At the DFT (LDA) level, γ-GeSe in P6₃mc (remark: doubtful: it includes the strain energy of another functional's geometry) shows an enthalpy of formation of -0.24 eV per atom. Measurements on GeSe (Pnma) find a formation enthalpy of -50.3 kJ/mol (298.15 K).
According to DFT (r2SCAN), MgCuInS₃ in Cm has an enthalpy of formation of -0.97 eV per atom.
At the DFT (PBEsol) level, YAlF6 in Fm-3m shows an enthalpy of formation of -3.84 eV per atom.
At the optPBE-vdW level, Sn₂TiS₃Se₃ in P3m1 shows an enthalpy of formation of -0.68 eV per atom.
At the MS1 level, Mg₂AlNO₂ in Cmc2₁ shows an enthalpy of formation of -2.30 eV per atom.
According to hybrid DFT (HSE06), ScIn₃O₆ in P6̄m2 has an enthalpy of formation of -2.11 eV per atom.
According to TM, Nb₃MoRu₂ in P4/mmm has an enthalpy of formation of -0.23 eV per atom.
At the PET-OMAD-S (machine-learned potential) level, GaBAsSb in Pmm2 shows an enthalpy of formation of 0.16 eV per atom.
According to WC, K₄NiSb₂S₈ in P1̄ (remark: doubtful: it includes the strain energy of another functional's geometry) has an enthalpy of formation of -0.68 eV per atom.
At the rev-vdW-DF2 level, Y5RuAl4 in P4/mmm (remark: doubtful: it includes the strain energy of another functional's geometry) shows an enthalpy of formation of -0.46 eV per atom.
At the r2SCAN-L level, Cu₃PS₄ in P4̄3m shows an enthalpy of formation of -0.31 eV per atom.
At the DFT (PBEsol) level, Sc2PdSi2 in P4/mbm shows an enthalpy of formation of -1.00 eV per atom.
According to rMS-RPBEl, ordered CuS₀.₈Te₀.₂ in R3m (remark: doubtful: it includes the strain energy of another functional's geometry) has an enthalpy of formation of -0.02 eV per atom.
At the rMS-RPBEl level, Rb₂LiIrCl₆ in I4/m (remark: doubtful) shows an enthalpy of formation of -1.23 eV per atom.
According to hybrid DFT (HSE06), Sn₃C₃Si₂ in P3m1 has an enthalpy of formation of 0.81 eV per atom.
At the rev-vdW-DF2 level, K2Tl3InBr6 in C2 (remark: doubtful: it includes the strain energy of another functional's geometry) shows an enthalpy of formation of -1.31 eV per atom.
At the BLYP level, HgIn₄Sb₄S in R3m (remark: doubtful: it includes the strain energy of another functional's geometry) shows an enthalpy of formation of -0.15 eV per atom.
At the vdW-DF-cx level, YAlO₃ in Pmc2₁ (remark: doubtful: it includes the strain energy of another functional's geometry) shows an enthalpy of formation of -3.60 eV per atom. When YAlO3 (perovskite, Pnma) is measured, the formation enthalpy is -1813.4 kJ/mol, or -3.7589 eV/atom (298 K).
According to RPA@r2SCAN, RbKSeS in P3m1 has an enthalpy of formation of -1.16 eV per atom.
According to hybrid DFT (HSE06), MgCd₂Hg₂O₅ in P1 has an enthalpy of formation of -0.99 eV per atom.
At the PET-OMat-S (machine-learned potential) level, RhNi₇ in Fm3̄m shows an enthalpy of formation of 0.02 eV per atom.
At the RPA@r2SCAN level, GaAl₃P₃N in Pmm2 shows an enthalpy of formation of -0.75 eV per atom.
At the DFT (r2SCAN) level, LaYRu₂Ge₂Si₄ in Amm2 shows an enthalpy of formation of -0.69 eV per atom.
According to SOGGA, CdGa₂S₃Se in P1 has an enthalpy of formation of -0.65 eV per atom.
According to PET-OMAD-S (machine-learned potential), Zn₅GaSn in P4/mmm has an enthalpy of formation of 0.11 eV per atom.
At the SCAN level, SnCd₂Zn₂Te₅ in R3m (remark: doubtful: it includes the strain energy of another functional's geometry) shows an enthalpy of formation of -0.33 eV per atom.
At the DFT (PBEsol) level, Ga₂Al₂AsSb₃ in Cm shows an enthalpy of formation of -0.16 eV per atom.
According to r2SCAN+D3(BJ), Mg₄Bi₂AsPO₁₂ in Amm2 (remark: doubtful: it includes the strain energy of another functional's geometry) has an enthalpy of formation of -2.32 eV per atom.
According to r2SCAN+rVV10, Zr₂GeN in P6₃/mmc has an enthalpy of formation of -1.36 eV per atom.
At the DFT (PBEsol) level, HfCuGe in P63/mmc shows an enthalpy of formation of -0.51 eV per atom.
According to optB88-vdW, CaNbB4 in P6/mmm has an enthalpy of formation of -0.56 eV per atom.
At the PBEsol+D3 level, SrZn2As2 in I4/mmm (remark: doubtful: it includes the strain energy of another functional's geometry) shows an enthalpy of formation of -0.59 eV per atom.